Relaxed structures from a DFT study of an Al vacancy near the interface of SiO2 on the polar faces of Al0.25Ga0.75N

They can include metastable forms and reference structures, such as a clean host or a free molecule. Learned potentials proposed many of the starting structures, and made any amorphous part.

A periodic cell (Al19Ga59H6N75O73Si33, charge +4, net moment 1 μB), relaxed in r2SCAN:
265
Lattice="11.4786 0 0 -0.4415 11.4701 0 0.8757 -0.6175 24.9292" pbc="T T T"
N 2.28 8.839 0.437
N 8.478 7.182 0.498
N 4.591 11.054 0.564
N 9.388 4.176 0.705
N 3.279 5.733 0.721
N 0.14 6.459 0.689
N 5.416 7.945 0.679
N 1.016 3.407 0.836
N 6.226 4.919 0.754
N 1.865 0.421 0.855
N 10.366 1.125 0.945
N 7.205 1.919 0.918
N 4.105 2.713 0.938
N 10.735 9.568 0.855
N 7.787 10.311 0.872
Ga 6.771 0.055 1.221
Ga 3.722 0.856 1.235
Ga 8.015 5.426 1.235
Ga 1.899 7.043 1.232
Ga 10.276 7.716 1.208
Ga 4.067 9.29 1.172
Al 1.039 10.072 1.241
Ga 9.034 2.404 1.335
Ga 11.15 4.72 1.307
Ga 7.208 8.513 1.301
Al 0.593 1.666 1.425
Ga 5.863 3.212 1.449
Ga 2.761 3.999 1.397
Al 4.999 6.199 1.357
Al 9.477 10.852 1.442
N 3.709 0.877 3.244
N 1.961 7.022 3.247
N 10.263 7.734 3.212
N 4.094 9.227 3.2
N 1.091 9.995 3.188
N 6.746 0.09 3.297
N 0.627 1.661 3.307
N 11.165 4.704 3.275
N 8.027 5.479 3.254
N 5.002 6.241 3.28
N 7.152 8.529 3.303
N 9.424 10.803 3.346
N 8.976 2.418 3.38
N 5.897 3.221 3.436
N 2.801 4.013 3.351
Ga 7.198 1.876 3.598
Ga 1.943 0.332 3.833
Ga 0.16 6.501 3.844
Ga 10.788 9.5 3.838
Ga 4.531 11.023 3.828
Ga 10.347 1.126 3.884
Ga 4.085 2.657 3.892
Ga 1.024 3.454 3.913
Ga 9.392 4.254 3.878
Al 6.316 5.015 3.889
Al 3.252 5.768 3.881
Ga 8.513 7.256 3.891
Al 5.412 8.012 3.853
Al 2.37 8.766 3.853
Ga 7.636 10.323 3.907
N 1.941 0.339 5.806
N 10.367 1.108 5.839
N 9.45 4.264 5.849
N 6.332 5.022 5.807
N 3.237 5.768 5.804
N 0.183 6.477 5.838
N 5.423 8.055 5.793
N 2.393 8.731 5.803
N 10.792 9.511 5.803
N 4.317 10.934 5.768
N 4.094 2.656 5.859
N 0.982 3.458 5.864
N 8.518 7.293 5.864
N 7.577 10.423 6.032
Al 11.217 4.753 6.448
Al 1.917 6.988 6.414
Ga 3.677 0.867 6.48
Ga 0.686 1.636 6.47
Ga 9.333 2.509 6.506
Ga 2.732 4.001 6.458
Ga 8.088 5.504 6.534
Ga 4.978 6.305 6.523
Ga 10.315 7.754 6.479
Al 4.108 9.206 6.469
Ga 1.08 10.028 6.466
Ga 9.569 10.796 6.488
N 7.419 0.06 6.647
Ga 5.631 3.462 6.556
Ga 7.15 8.479 6.57
N 7.229 0.057 7.902
N 9.014 2.389 8.334
N 11.196 4.67 8.328
N 1.942 6.942 8.312
N 3.683 0.878 8.428
N 0.666 1.581 8.409
N 5.865 3.21 8.406
N 2.823 3.909 8.385
N 10.299 7.768 8.425
N 4.193 9.208 8.383
N 1.108 10.088 8.44
N 9.528 10.745 8.388
N 8.045 5.426 8.471
N 5.062 6.233 8.512
N 7.145 8.42 8.501
Ga 7.251 1.953 8.938
Ga 10.35 1.075 9.011
Al 4.098 2.662 8.981
Ga 9.447 4.193 9.047
Ga 0.141 6.459 8.978
Ga 2.353 8.7 8.978
Ga 7.805 10.145 9.01
Al 1.933 0.369 9.099
Ga 1.036 3.397 9.061
Ga 3.266 5.678 9.075
Ga 8.559 7.203 9.148
Ga 10.841 9.507 9.147
Al 6.34 4.969 9.175
Al 5.433 7.981 9.22
Ga 4.248 10.925 9.162
N 4.098 2.721 10.787
N 10.314 1.103 10.881
N 7.253 1.868 10.863
N 9.438 4.08 10.931
N 0.163 6.478 10.887
N 2.369 8.659 10.902
N 7.718 10.272 10.885
N 2.022 0.391 11.03
N 0.997 3.302 10.987
N 3.203 5.706 11.043
N 4.522 11.005 11.032
N 6.333 4.905 11.102
N 8.554 7.226 11.067
N 10.852 9.577 11.121
N 5.348 8.06 11.175
Al 1.872 6.929 11.306
Ga 6.818 0.078 11.489
Al 9.03 2.344 11.548
Ga 3.824 1.033 11.634
Al 0.562 1.538 11.592
Ga 5.83 3.062 11.586
Ga 11.202 4.66 11.56
Ga 9.454 10.824 11.629
Ga 2.748 3.882 11.686
Ga 8.176 5.393 11.699
Ga 7.228 8.513 11.707
Al 3.943 9.296 11.748
Ga 1.205 10.055 11.675
Ga 4.979 6.184 11.847
Ga 10.346 7.725 11.8
O 5.073 1.935 13.014
O 2.66 9.802 13.122
O 6.947 -0.092 13.246
O 11.695 0.922 13.179
O 9.282 2.095 13.232
H 2.802 3.706 13.192
O 11.436 5.159 13.272
H 10.556 7.854 13.309
O 8.751 5.246 13.375
O 7.542 8.903 13.448
O 5.003 5.968 13.641
O 9.084 11.018 13.696
Si 10.285 1.075 13.979
Si 7.49 10.394 14.046
Si 10.129 5.231 14.22
O 3.284 7.685 14.471
Si 5.207 2.27 14.656
O 6.404 3.389 14.722
Si 3.008 9.261 14.702
O 4.415 10.008 14.888
Si 4.12 6.345 14.953
O 3.733 2.735 15.108
O 10.177 3.955 15.188
O 2.962 5.231 15.215
O 10.131 6.538 15.193
O 5.595 0.993 15.537
O 10.614 1.434 15.504
O 6.914 10.483 15.552
O 1.158 3.2 15.676
Si 2.68 3.747 15.824
O 7.769 5.592 15.848
O 1.914 9.496 15.846
Si 5.36 10.9 15.868
Si 11.073 2.93 16.031
Si 7.125 4.084 16.033
O 5.002 6.621 16.312
Si 8.956 6.666 16.292
O 8.652 8.266 16.5
O 10.938 9.643 16.643
O 8.124 3.019 16.722
O 5.89 4.3 17.062
Si 0.972 9.373 17.194
Si 9.487 9.385 17.349
O 4.847 10.559 17.344
O 2.979 3.787 17.382
O 10.608 3.061 17.579
Si 5.567 5.784 17.636
O 8.626 10.737 17.616
O 9.458 6.17 17.747
O 1.077 7.916 17.93
Si 9.045 2.965 18.073
O 1.441 10.522 18.257
O 6.906 6.282 18.453
Si 3.127 4.61 18.747
O 4.376 5.647 18.705
O 9.887 8.901 18.85
Si 5.363 -0.466 18.905
Si 8.472 0.029 18.945
O 8.86 1.583 18.862
Si 8.406 5.774 18.919
O 1.818 5.526 18.989
O 6.897 -0.099 19.136
O 4.49 0.886 19.136
O 8.546 4.161 19.062
Si 1.374 7.048 19.293
Si 1.681 -0.371 19.776
O 3.405 3.435 19.806
O 4.446 9.716 19.791
O 2.091 1.181 19.974
Si 3.575 1.857 20.076
O 2.587 7.8 20.057
Si 9.947 9.834 20.186
O 11.19 10.857 20.212
O 8.877 6.485 20.293
O 11.563 6.875 20.284
O 8.652 10.78 20.264
Si 3.26 9.11 20.713
O 2.151 10.28 20.837
Si 10.166 7.121 21.041
O 10.012 8.71 21.334
O 4.31 1.909 21.524
O 5.822 -0.215 22.036
O 3.646 8.698 22.26
Si 5.247 1.176 22.578
O 10.103 6.452 22.57
O 6.167 8.629 23.124
O 5.329 4.181 23.237
O 1.531 7.32 23.233
O 11.487 4.239 23.302
O 6.434 1.943 23.406
O 8.776 4.121 23.404
O 2.732 4.704 23.358
O 7.39 6.236 23.399
Ga 5.995 10.36 23.445
O 1.545 0.904 23.508
O 10.137 1.893 23.475
O 4.673 6.616 23.54
Si 2.673 8.389 23.524
Ga 1.165 5.582 23.631
O 8.71 8.32 23.595
O 10.327 10.342 23.632
O 8.169 -0.557 23.687
O 4.148 0.608 23.734
Ga 7.009 3.736 23.674
Si 8.949 6.732 23.662
O 1.951 9.857 23.698
Ga 11.283 0.58 23.839
Si 10.196 3.46 23.799
Si 4.187 5.085 23.831
Si 6.148 7.234 23.811
Si 2.708 -0.059 24.009
Si 8.859 9.844 24.008
H 1.923 2.785 24.738
H 8.037 1.298 24.815
H 11.548 9.051 24.762
H 5.09 2.156 24.851

A periodic cell (Al19Ga59H6N75O73Si33, charge +4, net moment 1 μB), relaxed in r2SCAN:
265
Lattice="11.4786 0 0 -0.4415 11.4701 0 0.8757 -0.6175 24.9292" pbc="T T T"
N 8.513 7.074 0.483
N 2.333 8.793 0.456
N 4.58 11.013 0.553
N 9.415 4.104 0.715
N 3.299 5.688 0.723
N 0.178 6.4 0.702
N 5.405 7.877 0.661
N 1.056 3.372 0.843
N 6.243 4.852 0.778
N 10.816 9.469 0.816
N 1.887 0.392 0.866
N 10.403 1.16 0.944
N 7.236 1.905 0.865
N 4.147 2.659 0.975
N 7.778 10.234 0.982
Ga 6.747 0.091 1.157
Ga 10.307 7.642 1.213
Ga 7.206 8.351 1.214
Ga 4.104 9.257 1.196
Al 1.096 10.028 1.243
Al 9.594 10.835 1.227
Ga 3.738 0.816 1.286
Ga 11.17 4.663 1.326
Ga 8.039 5.337 1.26
Ga 1.928 7.001 1.253
Al 0.628 1.647 1.448
Ga 9.016 2.359 1.43
Ga 2.799 3.952 1.41
Al 5.014 6.129 1.369
Ga 5.913 3.142 1.527
N 6.801 0.05 3.228
N 10.29 7.687 3.208
N 7.18 8.402 3.218
N 1.143 9.964 3.187
Ga 7.734 10.225 3.21
N 9.539 10.77 3.212
N 3.764 0.824 3.312
N 0.656 1.627 3.325
N 11.169 4.659 3.291
N 8.045 5.404 3.265
N 5.022 6.196 3.289
N 1.99 7.008 3.266
N 4.157 9.226 3.257
N 8.947 2.343 3.412
N 2.818 3.984 3.358
N 5.932 3.149 3.467
Al 5.449 7.963 3.847
Ga 10.832 9.46 3.794
Ga 1.973 0.301 3.855
Ga 10.353 1.087 3.861
Ga 4.111 2.644 3.936
Ga 1.043 3.424 3.932
Ga 9.397 4.165 3.918
Al 6.328 4.943 3.918
Al 3.268 5.737 3.893
Ga 0.184 6.454 3.859
Ga 8.547 7.175 3.862
Al 2.421 8.754 3.872
Ga 4.647 11.022 3.869
Ga 7.184 1.765 3.966
N 1.962 0.334 5.82
N 10.324 1.09 5.821
N 6.322 4.952 5.828
N 3.228 5.77 5.805
N 0.196 6.445 5.846
N 8.558 7.213 5.837
N 5.442 8.039 5.78
N 2.5 8.787 5.817
N 10.844 9.471 5.772
N 4.07 2.685 5.882
N 0.983 3.451 5.87
N 9.411 4.132 5.879
N 6.978 1.566 6.028
N 4.833 11.202 6.037
Al 1.941 7.005 6.426
Ga 3.659 0.932 6.518
Ga 0.66 1.658 6.476
Ga 8.985 2.316 6.488
Ga 5.796 3.216 6.524
Ga 2.742 3.997 6.475
Al 11.172 4.69 6.459
Ga 8.087 5.381 6.535
Ga 4.963 6.202 6.532
Ga 10.339 7.721 6.478
Al 4.225 9.282 6.52
Ga 1.148 10.022 6.479
Ga 9.835 10.842 6.529
N 6.451 0.372 6.64
Ga 7.116 8.119 6.614
N 6.638 0.215 8.052
N 11.164 4.686 8.335
N 1.922 6.988 8.313
N 9.433 10.776 8.343
N 3.63 0.929 8.441
N 0.624 1.588 8.409
N 8.952 2.387 8.37
N 5.823 3.266 8.446
N 2.782 3.951 8.4
N 10.276 7.789 8.411
N 4.169 9.256 8.394
N 1.056 10.11 8.433
N 8.018 5.458 8.47
N 5.04 6.272 8.509
N 7.118 8.483 8.454
Ga 7.667 10.277 8.917
Ga 10.297 1.134 9.013
Ga 7.179 1.997 9.009
Al 4.073 2.716 8.988
Ga 9.414 4.186 9.04
Ga 0.129 6.474 8.971
Ga 2.354 8.759 8.977
Ga 4.464 11.069 9.033
Al 1.925 0.388 9.098
Ga 1.008 3.415 9.065
Ga 3.237 5.714 9.082
Ga 8.552 7.227 9.148
Ga 10.793 9.523 9.148
Al 6.3 4.986 9.175
Al 5.377 8.022 9.213
N 4.059 2.764 10.802
N 7.653 10.333 10.811
N 10.279 1.13 10.883
N 7.222 1.928 10.927
N 9.408 4.118 10.931
N 0.132 6.515 10.88
N 2.334 8.703 10.898
N 1.984 0.418 11.023
N 0.965 3.33 10.991
N 3.174 5.749 11.046
N 4.511 11.058 10.98
N 6.299 4.952 11.111
N 8.519 7.269 11.052
N 10.804 9.611 11.106
N 5.317 8.104 11.154
Al 1.843 6.972 11.301
Ga 6.767 0.134 11.5
Ga 3.797 1.049 11.586
Al 0.536 1.564 11.589
Al 8.998 2.386 11.563
Ga 5.789 3.108 11.613
Ga 11.171 4.693 11.556
Ga 9.397 10.857 11.596
Ga 2.715 3.917 11.696
Ga 8.141 5.426 11.696
Ga 7.189 8.567 11.662
Al 3.918 9.371 11.698
Ga 1.171 10.092 11.666
Ga 4.949 6.229 11.848
Ga 10.311 7.758 11.791
O 5.043 1.965 13.024
O 2.647 9.84 13.116
O 6.931 -0.066 13.25
O 11.69 0.958 13.182
O 9.282 2.141 13.241
H 2.76 3.78 13.206
O 11.417 5.199 13.266
H 10.527 7.895 13.299
O 8.734 5.299 13.37
O 7.553 8.947 13.396
O 4.973 6.029 13.646
O 9.071 11.056 13.675
Si 10.279 1.109 13.974
Si 7.486 10.423 14.03
Si 10.111 5.268 14.216
O 3.236 7.717 14.504
Si 5.189 2.292 14.658
O 6.381 3.421 14.724
Si 2.992 9.302 14.697
O 4.409 10.031 14.884
Si 4.092 6.386 14.963
O 3.719 2.755 15.133
O 10.16 3.994 15.188
O 2.952 5.256 15.235
O 10.116 6.574 15.194
O 5.596 1.017 15.539
O 10.597 1.465 15.504
O 6.916 10.492 15.54
O 1.14 3.232 15.68
Si 2.665 3.77 15.835
O 7.75 5.627 15.851
O 1.909 9.561 15.854
Si 5.362 10.921 15.856
Si 11.055 2.964 16.027
Si 7.103 4.118 16.032
O 4.981 6.66 16.322
Si 8.942 6.695 16.293
O 8.647 8.296 16.517
O 8.104 3.056 16.724
O 10.936 9.672 16.666
O 5.87 4.334 17.064
Si 0.975 9.406 17.202
O 4.865 10.576 17.339
O 2.948 3.806 17.399
Si 9.483 9.412 17.367
O 10.589 3.095 17.577
Si 5.545 5.815 17.639
O 8.62 10.763 17.632
O 9.441 6.196 17.749
O 1.091 7.938 17.921
Si 9.027 3.001 18.072
O 1.432 10.535 18.294
O 6.885 6.314 18.456
O 4.357 5.669 18.712
Si 3.112 4.627 18.762
Si 5.365 -0.449 18.897
O 8.842 1.619 18.863
Si 8.384 5.805 18.916
O 9.884 8.935 18.874
Si 8.466 0.063 18.954
O 1.803 5.544 19.021
O 4.482 0.898 19.124
O 8.528 4.193 19.068
O 6.894 -0.079 19.158
Si 1.371 7.076 19.291
Si 1.69 -0.361 19.815
O 3.405 3.449 19.819
O 4.449 9.731 19.784
O 2.1 1.192 20.011
Si 3.585 1.87 20.081
O 2.584 7.822 20.062
Si 9.94 9.865 20.209
O 8.855 6.527 20.286
O 11.547 6.943 20.272
O 8.661 10.832 20.279
O 11.205 10.859 20.276
Si 3.274 9.121 20.715
O 2.172 10.294 20.871
Si 10.148 7.155 21.031
O 9.968 8.741 21.371
O 4.354 1.91 21.515
O 5.838 -0.236 22.043
O 3.686 8.688 22.255
O 10.111 6.435 22.535
Si 5.267 1.163 22.578
O 6.202 8.578 23.118
O 1.589 7.275 23.25
O 5.362 4.159 23.25
O 11.498 4.223 23.319
O 6.464 1.914 23.406
O 10.139 1.881 23.4
O 8.805 4.147 23.447
O 2.752 4.632 23.359
O 7.382 6.186 23.384
Ga 5.96 10.301 23.441
O 1.548 0.826 23.482
O 4.651 6.58 23.52
Si 2.736 8.342 23.53
Ga 1.205 5.536 23.647
Si 8.962 6.61 23.649
O 4.155 0.604 23.726
Ga 7.03 3.698 23.719
O 8.738 8.229 23.685
O 2.01 9.809 23.727
Si 10.216 3.43 23.814
Si 4.199 5.037 23.836
Si 6.136 7.177 23.792
O 7.713 10.815 23.755
Ga 11.286 0.607 23.868
O 10.321 10.316 23.903
Si 2.733 -0.093 24.012
Si 8.837 9.751 24.084
H 1.963 2.759 24.745
H 11.701 8.873 24.72
H 8.083 1.337 24.768
H 5.144 2.087 24.889

A periodic cell (Al19Ga59H6N75O73Si33, charge +4, net moment 1 μB), relaxed in r2SCAN:
265
Lattice="11.4786 0 0 -0.4415 11.4701 0 0.8757 -0.6175 24.9292" pbc="T T T"
N 8.51 7.153 0.482
N 2.329 8.824 0.46
N 4.629 11.044 0.588
N 9.424 4.158 0.7
N 3.307 5.712 0.73
N 0.178 6.441 0.698
N 5.429 7.926 0.687
N 1.052 3.392 0.843
N 6.251 4.897 0.763
N 10.785 9.539 0.831
N 1.913 0.409 0.879
N 10.407 1.117 0.926
N 7.239 1.9 0.923
N 7.819 10.287 0.866
N 4.136 2.684 0.975
Ga 6.813 0.034 1.236
Ga 8.044 5.402 1.231
Ga 1.934 7.031 1.248
Ga 10.307 7.696 1.204
Ga 4.109 9.289 1.205
Al 1.079 10.053 1.246
Ga 3.766 0.827 1.292
Ga 9.071 2.386 1.328
Ga 11.182 4.704 1.313
Ga 7.235 8.475 1.274
Al 0.628 1.652 1.429
Ga 2.792 3.982 1.413
Al 5.024 6.179 1.369
Al 9.53 10.832 1.392
Ga 5.897 3.191 1.464
N 8.048 5.44 3.248
N 10.29 7.715 3.208
N 7.176 8.458 3.243
N 1.132 9.979 3.193
N 6.819 0.06 3.312
N 3.768 0.843 3.322
N 0.663 1.644 3.312
N 11.194 4.692 3.28
N 5.02 6.222 3.29
N 1.996 7.025 3.264
N 4.146 9.255 3.273
N 9.496 10.783 3.28
N 9.018 2.399 3.366
N 2.825 4 3.367
N 5.929 3.19 3.454
Ga 7.245 1.854 3.6
Ga 1.971 0.31 3.842
Ga 0.188 6.492 3.847
Ga 10.824 9.484 3.836
Ga 7.721 10.236 3.822
Ga 10.375 1.093 3.868
Ga 4.109 2.651 3.919
Ga 1.044 3.437 3.923
Ga 9.419 4.231 3.875
Al 6.336 4.992 3.896
Al 3.272 5.759 3.897
Ga 8.54 7.216 3.873
Al 5.445 7.992 3.862
Al 2.411 8.771 3.88
Ga 4.632 11.037 3.92
N 1.949 0.323 5.812
N 10.355 1.082 5.828
N 9.454 4.238 5.846
N 6.322 5.005 5.814
N 3.235 5.771 5.818
N 0.203 6.471 5.841
N 8.542 7.217 5.849
N 5.421 8.051 5.801
N 2.448 8.771 5.828
N 10.823 9.497 5.805
N 7.861 10.075 5.756
N 4.072 2.663 5.878
N 0.973 3.442 5.872
N 4.691 11.082 6.075
Al 11.213 4.746 6.447
Al 1.931 7.008 6.425
Ga 9.509 10.76 6.445
Ga 3.603 0.911 6.537
Ga 0.664 1.615 6.477
Ga 9.333 2.487 6.498
Ga 2.713 4.011 6.471
Ga 8.084 5.462 6.532
Ga 4.974 6.304 6.535
Ga 10.319 7.743 6.464
Ga 7.178 8.444 6.509
Al 4.15 9.224 6.538
Ga 1.081 10.017 6.484
Ga 5.613 3.456 6.582
N 6.188 0.325 6.694
N 6.319 0.277 7.954
N 8.93 2.349 8.311
N 11.148 4.66 8.328
N 1.904 6.95 8.32
N 0.605 1.571 8.415
N 5.804 3.249 8.44
N 2.773 3.927 8.398
N 10.262 7.769 8.419
N 4.136 9.188 8.423
N 9.454 10.751 8.371
N 3.585 0.907 8.455
N 8.006 5.417 8.472
N 5.033 6.245 8.523
N 7.105 8.445 8.466
N 1.065 10.087 8.451
Ga 10.291 1.069 9.012
Ga 7.166 1.965 8.955
Al 4.037 2.679 9.001
Ga 9.4 4.171 9.042
Ga 0.11 6.456 8.972
Ga 2.33 8.711 8.997
Al 1.891 0.364 9.116
Ga 0.993 3.391 9.063
Ga 3.229 5.692 9.084
Ga 8.532 7.178 9.137
Ga 10.817 9.506 9.144
Ga 7.893 10.023 9.105
Ga 4.36 10.985 9.073
Al 6.294 4.978 9.192
Al 5.389 7.992 9.226
N 4.052 2.728 10.807
N 10.269 1.102 10.884
N 7.21 1.872 10.875
N 9.397 4.071 10.927
N 11.599 6.478 10.881
N 2.324 8.659 10.92
N 7.687 10.268 10.922
N 1.973 0.39 11.042
N 0.957 3.302 10.989
N 4.494 11.014 11.003
N 6.295 4.911 11.118
N 3.164 5.711 11.054
N 8.509 7.227 11.056
N 10.811 9.579 11.121
N 5.315 8.064 11.182
Al 1.829 6.93 11.316
Ga 6.76 0.084 11.499
Ga 3.787 1.016 11.605
Al 0.523 1.541 11.593
Al 8.984 2.339 11.555
Ga 5.786 3.066 11.603
Ga 11.162 4.66 11.555
Ga 2.705 3.885 11.701
Ga 8.138 5.388 11.699
Ga 7.18 8.494 11.737
Al 3.908 9.322 11.724
Ga 1.17 10.056 11.683
Ga 9.434 10.835 11.666
Ga 10.306 7.724 11.791
Ga 4.936 6.19 11.858
O 5.055 1.936 13.021
O 2.64 9.819 13.125
O 11.651 0.925 13.179
O 9.239 2.095 13.241
H 2.747 3.728 13.208
O 6.924 -0.106 13.251
O 11.423 5.167 13.263
H 10.502 7.855 13.302
O 8.744 5.262 13.366
O 7.53 8.895 13.466
O 4.975 5.98 13.653
O 9.059 11.02 13.71
Si 10.25 1.086 13.991
Si 7.467 10.389 14.058
Si 10.119 5.241 14.216
O 3.254 7.694 14.485
Si 5.192 2.277 14.657
O 6.388 3.399 14.719
Si 2.993 9.275 14.7
O 4.405 10.014 14.884
Si 4.094 6.358 14.966
O 3.72 2.745 15.114
O 10.166 3.962 15.18
O 2.942 5.24 15.238
O 10.123 6.546 15.192
O 5.583 1.003 15.542
O 10.59 1.445 15.512
O 6.897 10.486 15.564
O 1.144 3.205 15.685
Si 2.667 3.751 15.837
O 7.755 5.606 15.839
O 1.911 9.523 15.853
Si 5.34 10.908 15.87
Si 11.058 2.942 16.034
Si 7.109 4.099 16.027
O 4.981 6.638 16.322
Si 8.945 6.675 16.288
O 8.651 8.277 16.499
O 10.94 9.652 16.645
O 8.11 3.035 16.717
O 5.875 4.314 17.057
Si 0.972 9.385 17.2
Si 9.488 9.394 17.349
O 4.822 10.565 17.343
O 2.968 3.776 17.396
O 10.59 3.079 17.58
Si 5.551 5.794 17.639
O 8.629 10.748 17.611
O 9.443 6.174 17.742
O 1.083 7.921 17.924
Si 9.027 2.978 18.071
O 1.435 10.526 18.275
O 6.892 6.295 18.45
O 4.366 5.644 18.713
Si 3.119 4.605 18.757
O 9.89 8.914 18.85
Si 5.356 -0.465 18.904
Si 8.467 0.035 18.937
O 8.841 1.593 18.855
Si 8.39 5.784 18.915
O 1.809 5.524 18.992
O 6.894 -0.107 19.125
O 4.491 0.891 19.143
O 8.525 4.171 19.062
Si 1.373 7.051 19.287
Si 1.684 -0.374 19.798
O 3.4 3.435 19.823
O 4.444 9.718 19.79
O 2.101 1.175 20.006
Si 3.583 1.858 20.094
O 2.588 7.796 20.055
Si 9.945 9.843 20.188
O 11.192 10.861 20.235
O 8.866 6.497 20.285
O 11.556 6.891 20.271
O 8.652 10.794 20.258
Si 3.265 9.102 20.714
O 2.151 10.267 20.854
Si 10.16 7.127 21.03
O 9.998 8.714 21.333
O 4.338 1.91 21.533
O 5.847 -0.22 22.042
O 3.673 8.681 22.252
O 10.109 6.442 22.548
Si 5.277 1.173 22.585
O 6.174 8.62 23.148
O 5.358 4.173 23.242
O 11.509 4.245 23.296
O 1.575 7.307 23.253
O 6.466 1.934 23.416
O 8.803 4.115 23.414
O 2.758 4.673 23.366
O 7.398 6.222 23.406
O 1.588 0.878 23.519
O 10.18 1.888 23.454
O 4.678 6.602 23.545
Si 2.727 8.369 23.535
Ga 6.022 10.355 23.452
Ga 1.202 5.568 23.641
O 8.726 8.299 23.595
O 10.354 10.327 23.644
O 8.2 -0.572 23.678
O 4.188 0.608 23.748
Ga 7.035 3.724 23.686
Si 8.965 6.708 23.653
O 2.014 9.841 23.724
Ga 11.319 0.57 23.829
Si 10.228 3.452 23.794
Si 4.209 5.065 23.84
Si 6.155 7.219 23.822
Si 2.758 -0.071 24.029
Si 8.883 9.824 24.003
H 1.963 2.774 24.745
H 11.617 9 24.736
H 8.057 1.277 24.821
H 5.11 2.104 24.886
